Computed values

HSE06 run on Sr2GdO4 in Pbam, (100) surface, 9.2 Å film finished: magnetic moment = 0.86 μB per atom
LDA run on Np2NSb(11-20) surface in #166, 10.0 Å film finished: magnetic moment = 1.91 μB per atom
HSE06 run on ErZn2 in #74 finished: magnetic moment = 1.04 μB per atom
PBEsol run on Ti3Pd2(101) surface in #123, 8.4 Å film finished: magnetic moment = 0.26 μB per atom
HSE03 run on MnZn2N3(100) surface in #36, 14.1 Å film (remark: not the ground state) finished: magnetic moment = 0.33 μB per atom
HSEsol run on V2IrTe6 in #12 finished: magnetic moment = 0.41 μB per atom
vdW-DF2 run on RuCo5Cu2 in #71 finished: magnetic moment = 0.96 μB per atom
r2SCAN run on KV2Cl6 in P-31m finished: magnetic moment = 0.56 μB per atom
HSE06 run on Co2AlSi(110) surface in #225, 3.9 Å film finished: magnetic moment = 0.66 μB per atom
LDA run on Cd2CuP2O8 in P-1, (001) surface, 13.0 Å film finished: magnetic moment = 0.00 μB per atom
PBEsol run on K2NaCrH6(110) surface in #225, 8.5 Å film finished: magnetic moment = 0.30 μB per atom
PBEsol+SOC run on Ti2PdCu2Zn2 in #166 finished: magnetic moment = 0.15 μB per atom
r2SCAN run on Ir2NiO6 in P42/mnm finished: magnetic moment = 0.18 μB per atom
TM run on FeCo3Ga2 in #123 finished: magnetic moment = 0.87 μB per atom
PBEsol run on Co2Ag2Cu(11-20) surface in #160, 4.0 Å film finished: magnetic moment = 0.74 μB per atom
HISS run on Eu2PI(11-20) surface in #166, 6.4 Å film finished: magnetic moment = 3.50 μB per atom